Ge3SeS2 (space group P2_1/m, #11)
functional: HSE06 with spin–orbit coupling
intrinsic conductivity per unit relaxation time (σ/τ) at T = 600 K: 0.0011 ×10¹⁸ per Ω m s
intrinsic conductivity per unit relaxation time (σ/τ) at T = 900 K: 0.035 ×10¹⁸ per Ω m s